DFT-r2SCAN gives the (01-12) facet of Hf3CN [R-3] a surface energy of 2.14 J/m2. DFT-r2SCAN gives the (101) facet of LaSiSb [Cmcm] a surface energy of 0.83 J/m2. DFT-r2SCAN gives the (10-10) facet of DyNi4B (dysprosium nickel boride) [P6/mmm] (no spin) a surface energy of 2.20 J/m2. DFT-r2SCAN gives the (10-10) facet of Zr5IrSb3 (zirconium iridium antimonide) [P63/mcm] a surface energy of 1.00 J/m2. DFT-r2SCAN gives the (10-2) facet of Zn3TiVN5 (zinc titanium vanadium nitride) [P21] (remark: may be polar) a surface energy of 1.58 J/m2. DFT-r2SCAN gives the (001) facet of DyNiSb2 (dysprosium nickel antimonide) [P4/nmm] (another cut, no spin) a surface energy of 0.84 J/m2. DFT-r2SCAN predicts that the (111) facet of aluminum antimonide [Pm-3n] has a surface energy of 0.33 J/m2. r2SCAN+rVV10 gives the (201) facet of Sc2Ni2SnTe (scandium nickel tin telluride) [P-4m2] (no spin) (remark: may be polar) a surface energy of 1.72 J/m2. r2SCAN+rVV10 predicts that the (11-20) facet of Sr4Ga8Ge15 (strontium gallium germanide) [R3] (remark: may be polar) has a surface energy of 0.97 J/m2. DFT-r2SCAN predicts that the (101) facet of Zr2OsPtSb2 (zirconium osmium platinum antimonide) [I-42d] (remark: may be polar) has a surface energy of 1.83 J/m2. DFT-r2SCAN gives the (10-16) facet of Y2Sc2Zr2BeB11 [P-6m2] a surface energy of 2.24 J/m2. DFT-r2SCAN gives the (101) facet of intermetallic ErZr2TaRu4 [P4/mmm] a surface energy of 2.37 J/m2. DFT-r2SCAN predicts that the (103) surface of Ag2AlBSe4 [I-4] has a surface energy of 0.40 J/m2. DFT-r2SCAN gives the (100) facet of Pt2AlSi3 (platinum aluminum silicide) [P-4m2] a surface energy of 1.33 J/m2. r2SCAN+rVV10 gives the (010) facet of Ga8Te7Se5 [P1] (remark: may be polar) a surface energy of 0.55 J/m2. r2SCAN+rVV10 gives the (332) facet of Na2Sn2S3 (sodium tin sulfide) [I213] a surface energy of 0.44 J/m2.